Calculated properties

transition-state theory on optB88-vdW//r2SCAN+rVV10 gives the reaction O-H* + Ru(EtCp)2 → O-Ru(EtCp)* + EtCpH (Ru(EtCp)2 = bis(ethylcyclopentadienyl)ruthenium) at a full inhibitor layer of acetic acid (bound by AcOH + OH* → C2H3O2* + H2O; 3.4 per nm²) on a-SiO₂ with an OH site density of 4.1 sites/nm² (1.45 nm² cell, gas at 10 Pa) (remark: not checked against measurements; one patch of a glass that a learned potential made; the slab has a lower form; with estimated vibrations) a log10 of the net rate per site in s⁻¹ at 150 °C, ignoring competing reactions of -24.2, a log10 of the net rate per site in s⁻¹ at 250 °C, ignoring competing reactions of -20.2 and a log10 of the net rate per site in s⁻¹ at 350 °C, ignoring competing reactions of -17.5.
transition-state theory on HSE06-D3(BJ)//r2SCAN+rVV10 predicts that the reaction N-H* + TiI4 → N-TiI3* + HI on a-Si₃N₄ surface bearing 4.3 NH₂ groups and 4.3 NH groups per nm² (1.16 nm² cell, gas at 10 Pa) (remark: r2SCAN+rVV10 missed its lab check on sticking probabilities; its edge-sharing tetrahedra may be unusually reactive; one patch of a glass that a learned potential made; other bonds change too; the adsorbed by-product has given its proton to another atom; the slab has a lower form) has a log10 of the net rate per site in s⁻¹ at 150 °C, ignoring competing reactions of 4.0, a log10 of the net rate per site in s⁻¹ at 250 °C, ignoring competing reactions of 4.0, a log10 of the net rate per site in s⁻¹ at 350 °C, ignoring competing reactions of 4.0 and a log10 of the net rate per site in s⁻¹ at 450 °C, ignoring competing reactions of 3.9.
transition-state theory on HSE06-D3(BJ)//r2SCAN+rVV10 predicts that the reaction CH3S* + H2 → MeSH + H* at a full inhibitor layer of methanethiol (bound by MeSH + OH* → CH3S* + H2O; 4.5 per nm²) on a-Al₂O₃ with an OH site density of 7.2 sites/nm² (1.11 nm² cell, gas at 10 Pa) (remark: r2SCAN+rVV10 missed its lab check on layers' densities and losses; one patch of a glass that a learned potential made; the slab has a lower form) has a log10 of the net rate per site in s⁻¹ at 150 °C, ignoring competing reactions of -15.2, a log10 of the net rate per site in s⁻¹ at 250 °C, ignoring competing reactions of -11.9, a log10 of the net rate per site in s⁻¹ at 350 °C, ignoring competing reactions of -9.5 and a log10 of the net rate per site in s⁻¹ at 450 °C, ignoring competing reactions of -7.9.
transition-state theory on rev-vdW-DF2//r2SCAN+rVV10 gives the reaction Ru(PhEt)(Et-chd) → Ru(PhEt)* + Et-chd* (Ru(PhEt)(Et-chd) = (1-ethyl-1,4-cyclohexadiene)(ethylbenzene)ruthenium) at a full inhibitor layer of trimethoxy(propyl)silane (bound by Si(nPr)(OMe)3 → SiC5H13O2* + CH3O*; 1.7 per nm²) on bare TiN(100) slab (1.78 nm² cell, gas at 10 Pa) (remark: not checked against measurements; from a constrained structure, not a true saddle; its electronic state is in doubt; the final products' energy is unknown; with estimated vibrations) a log10 of the net rate per site in s⁻¹ at 150 °C, ignoring competing reactions of -50.1, a log10 of the net rate per site in s⁻¹ at 250 °C, ignoring competing reactions of -40.8 and a log10 of the net rate per site in s⁻¹ at 350 °C, ignoring competing reactions of -34.4.
transition-state theory on rev-vdW-DF2//r2SCAN+rVV10 gives the reaction Ru(tmm)(CO)3 → C7H5O3Ru* + H* (by C-H scission; Ru(tmm)(CO)3 = tricarbonyl(trimethylenemethane)ruthenium) at a full inhibitor layer of trimethylamine (bound by NMe3 → C3H8N* + ½ H2; 3.2 per nm²), less one molecule per cell, on clean Ru(0001) (1.57 nm² cell, gas at 10 Pa) (remark: not checked against measurements; from a constrained structure, not a true saddle; other bonds change too; the rate leaves out the wait in a deeper state, so may be far too fast; the top may be a constrained point on the way into the layer; with estimated vibrations) a log10 of the net rate per site in s⁻¹ at 150 °C, ignoring competing reactions of 1.9, a log10 of the net rate per site in s⁻¹ at 250 °C, ignoring competing reactions of 1.3 and a log10 of the net rate per site in s⁻¹ at 350 °C, ignoring competing reactions of 1.0.
transition-state theory on rev-vdW-DF2//r2SCAN+rVV10 gives the reaction [C5H4N]* + Ru(dmbd)(CO)3 → [C5H4N]Ru(dmbd)(CO)2* + CO (Ru(dmbd)(CO)3 = tricarbonyl(2,3-dimethylbutadiene)ruthenium) at a full inhibitor layer of pyridine (bound by pyridine → C5H4N* + ½ H2; 4.7 per nm²), less one molecule per cell, on clean Cu(111) (1.48 nm² cell, gas at 10 Pa) (remark: not checked against measurements; from a constrained structure, not a true saddle; the final products' energy is unknown; with estimated vibrations) a log10 of the net rate per site in s⁻¹ at 150 °C, ignoring competing reactions of -42.3, a log10 of the net rate per site in s⁻¹ at 250 °C, ignoring competing reactions of -34.9 and a log10 of the net rate per site in s⁻¹ at 350 °C, ignoring competing reactions of -29.8.
transition-state theory on HSE06-D3(BJ)//r2SCAN+rVV10 gives the reaction MoO2Cl2 → MoO2Cl* + Cl* on a-HfO₂ with an OH site density of 6.7 sites/nm² (1.19 nm² cell, gas at 10 Pa) (remark: r2SCAN+rVV10 missed its lab check on sticking probabilities; a higher saddle may lie on the way; one patch of a glass that a learned potential made; other bonds change too; the product can fall back, so it assumes a further step that takes 1 s; the saddle may be that of another motion) a log10 of the net rate per site in s⁻¹ at 150 °C, ignoring competing reactions of 2.0, a log10 of the net rate per site in s⁻¹ at 250 °C, ignoring competing reactions of 1.7, a log10 of the net rate per site in s⁻¹ at 350 °C, ignoring competing reactions of 1.3 and a log10 of the net rate per site in s⁻¹ at 450 °C, ignoring competing reactions of -0.4.
transition-state theory on rev-vdW-DF2//r2SCAN+rVV10 predicts that the reaction Mo(MeCp)(CO)2(NO) → O* + C8H7MoNO2* (Mo(MeCp)(CO)2(NO) = dicarbonyl(methylcyclopentadienyl)(nitrosyl)molybdenum) at a full inhibitor layer of acetic acid (bound by AcOH → C2H3O2* + ½ H2; 7.4 per nm²) on clean W(110) (1.48 nm² cell, gas at 10 Pa) (remark: not checked against measurements; from a constrained structure, not a true saddle; the final products' energy is unknown; the inhibitors move aside, over an unknown barrier; with estimated vibrations) has a log10 of the net rate per site in s⁻¹ at 150 °C, ignoring competing reactions of -51.5, a log10 of the net rate per site in s⁻¹ at 250 °C, ignoring competing reactions of -42.6 and a log10 of the net rate per site in s⁻¹ at 350 °C, ignoring competing reactions of -36.6.